Calculated properties

When Eu2HfZrP4 in P2/m is calculated with DFT (PBEsol) (remark: not the ground state), the density is 7.096 g/cm³, the mean distance to the nearest neighbour is 2.686 Å, the lattice constant a is 6.616 Å, the lattice constant b is 3.821 Å, the lattice constant c is 6.824 Å and the β of the conventional cell is 108.9 °.

When monoclinic CdLiKO₂ in No. 12 is calculated with DFT (r2SCAN), the density is 4.147 g/cm³, the mean distance to the nearest neighbour is 2.160 Å, the lattice constant a is 11.49 Å, the lattice constant b is 3.559 Å, the lattice constant c is 7.581 Å and the β of the conventional cell is 100.3 °.

We ran DFT (r2SCAN) on orthorhombic AlGa₂In₃Sb₆ in No. 21 and found that its density is 5.365 g/cm³, its mean distance to the nearest neighbour is 2.718 Å, its lattice constant a is 6.340 Å, its lattice constant b is 19.01 Å, its lattice constant c is 6.375 Å and its mean distance from the Sb site to its 4 nearest neighbours is 2.752 Å.

We ran DFT (r2SCAN) on Ti2AgPtGa2 in P-6m2 and found that its density is 9.497 g/cm³, its mean distance to the nearest neighbour is 2.602 Å, its lattice constant a is 4.399 Å, its lattice constant c is 5.614 Å and its mean distance from the Ag site to its 11 nearest neighbours is 2.797 Å.

When Heusler SnRu₂Mn is calculated with DFT (r2SCAN) (remark: not the ground state), the density is 10.46 g/cm³, the mean distance to the nearest neighbour is 2.686 Å, the lattice constant a is 6.203 Å and the mean distance from the Sn site to its 8 nearest neighbours is 2.686 Å. As measured, SnRu2Mn (Fm-3m) has a = 6.217 Å (L21, 298 K).

We ran r2SCAN+D3(BJ) on monoclinic Ga₂Te₄S in No. 12 and found that its density is 5.434 g/cm³, its mean distance to the nearest neighbour is 2.614 Å, its lattice constant a is 13.30 Å, its lattice constant b is 4.018 Å, its lattice constant c is 9.596 Å and its β of the conventional cell is 125.6 °.

We ran hybrid DFT (HSE06) on Ca2ZrMnO6 in Fm-3m (remark: not the ground state) and found that its density is 4.522 g/cm³, its mean distance to the nearest neighbour is 2.058 Å, its lattice constant a is 7.794 Å and its mean distance from the Ca site to its 12 nearest neighbours is 2.757 Å.

We ran DFT (r2SCAN) on orthorhombic ZnRu₂Y₂ in No. 71 and found that its density is 7.448 g/cm³, its mean distance to the nearest neighbour is 2.677 Å, its lattice constant a is 4.304 Å, its lattice constant b is 5.523 Å, its lattice constant c is 8.354 Å and its mean distance from the Y site to its 15 nearest neighbours is 3.243 Å.

We ran DFT (r2SCAN) on Zr2MoC in P-6m2 and found that its density is 7.176 g/cm³, its mean distance to the nearest neighbour is 2.421 Å, its lattice constant a is 3.166 Å, its lattice constant c is 15.48 Å and its mean distance from the Mo site to its 3 nearest neighbours is 2.137 Å.

We ran DFT (r2SCAN) on Sr2OTe in P4/nmm (remark: doubtful: two programs disagree under PBEsol) and found that its density is 4.835 g/cm³ and its mean distance to the nearest neighbour is 2.663 Å.

When tetragonal Al₇AgY₂ in No. 115 is calculated with DFT (r2SCAN), the density is 4.011 g/cm³, the mean distance to the nearest neighbour is 2.673 Å, the lattice constant a is 4.184 Å, the lattice constant c is 11.22 Å and the mean distance from the Y site to its 16 nearest neighbours is 3.353 Å.

When monoclinic ScSb₂Se₃SBr in No. 8 is calculated with DFT (r2SCAN), the density is 4.920 g/cm³, the mean distance to the nearest neighbour is 2.712 Å, the lattice constant a is 13.06 Å, the lattice constant b is 3.854 Å, the lattice constant c is 9.804 Å and the β of the conventional cell is 119.3 °.

We ran DFT (PBEsol) on trigonal BiHgCsF₆ in No. 143 and found that its density is 7.754 g/cm³, its mean distance to the nearest neighbour is 2.425 Å, its lattice constant a is 6.776 Å, its lattice constant c is 3.535 Å and its mean distance from the Cs site to its 6 nearest neighbours is 2.945 Å.

When Ti2NbV3N6 in R3 is calculated with DFT (r2SCAN), the density is 6.258 g/cm³, the mean distance to the nearest neighbour is 2.083 Å, the lattice constant a is 4.940 Å, the lattice constant c is 16.03 Å and the mean distance from the V site to its 6 nearest neighbours is 2.108 Å.

When tetragonal ZnAu₂Cl₄ in No. 121 is calculated with DFT (PBEsol), the density is 5.434 g/cm³, the mean distance to the nearest neighbour is 2.344 Å, the lattice constant a is 6.204 Å, the lattice constant c is 9.546 Å and the mean distance from Au to its 4 nearest neighbours is 2.531 Å.

We ran DFT (r2SCAN) on AgGaTe2 in R-3m and found that its density is 7.247 g/cm³, its mean distance to the nearest neighbour is 2.896 Å, its lattice constant a is 4.101 Å, its lattice constant c is 20.43 Å and its mean distance from the Ag site to its 6 nearest neighbours is 2.957 Å. Measurements on AgGaTe2 (chalcopyrite, I-42d) find a density of 6.05 g/cm³ (X-ray).

When Li2CaMgBr5Cl in P1 is calculated with DFT (r2SCAN), the density is 3.359 g/cm³, the mean distance to the nearest neighbour is 2.621 Å, the lattice constant a is 6.821 Å, the lattice constant b is 6.822 Å, the lattice constant c is 7.371 Å and the mean distance from Cl to its 4 nearest neighbours is 2.657 Å.

When tetragonal Ni₄Nb₄SiGe₃ in No. 107 is calculated with DFT (r2SCAN), the density is 8.391 g/cm³, the mean distance to the nearest neighbour is 2.435 Å, the lattice constant a is 5.097 Å, the lattice constant c is 12.99 Å, the mean distance from Si to its 4 nearest neighbours is 2.297 Å and the mean distance from Ge to its 4 nearest neighbours is 2.365 Å.

We ran DFT (r2SCAN) on SrGe2Bi in P4/mmm and found that its density is 7.136 g/cm³, its mean distance to the nearest neighbour is 3.280 Å, its lattice constant a is 4.791 Å, its lattice constant c is 4.481 Å and its mean distance from the Ge site to its 12 nearest neighbours is 3.316 Å.

We ran DFT (r2SCAN) on CuInSTe in I212121 and found that its density is 5.496 g/cm³, its mean distance to the nearest neighbour is 2.450 Å, its lattice constant a is 5.865 Å, its lattice constant b is 5.912 Å, its lattice constant c is 11.78 Å and its mean distance from the In site to its 4 nearest neighbours is 2.663 Å.

We ran DFT (r2SCAN) on tetragonal AuBSe₂ in No. 122 and found that its density is 7.995 g/cm³, its mean distance to the nearest neighbour is 2.222 Å, its lattice constant a is 5.641 Å, its lattice constant c is 9.548 Å and its mean distance from the Au site to its 4 nearest neighbours is 2.600 Å.

We ran DFT (r2SCAN) on rhombohedral W₃V₂Zr₂ in No. 166 and found that its density is 11.91 g/cm³, its mean distance to the nearest neighbour is 2.642 Å, its lattice constant a is 4.594 Å, its lattice constant c is 19.12 Å and its mean distance from the Zr site to its 14 nearest neighbours is 2.983 Å.

We ran DFT (r2SCAN) on monoclinic SnBiTlHgBr₄ in No. 8 and found that its density is 5.877 g/cm³, its mean distance to the nearest neighbour is 2.902 Å, its lattice constant a is 15.58 Å, its lattice constant b is 4.879 Å, its lattice constant c is 8.296 Å and its β of the conventional cell is 109.5 °.

When monoclinic AgMgS₂O₆ in No. 12 is calculated with DFT (r2SCAN), the density is 3.648 g/cm³, the mean distance to the nearest neighbour is 1.641 Å, the lattice constant a is 7.646 Å, the lattice constant b is 5.293 Å, the lattice constant c is 6.864 Å and the β of the conventional cell is 106.7 °.